DFT results

## amorphous phase of InGaZnO4 (270 K/ps quench), O atom (bonded to 2 Ga and 1 Zn at 1.84 to 1.95 Å), melt-quench model no. 1, without defects
LAK on r2SCAN geometries results
remark: such values missed their lab check; a learned potential made the glass
quadrupole coupling C_Q of ¹⁷O: 3.94 MHz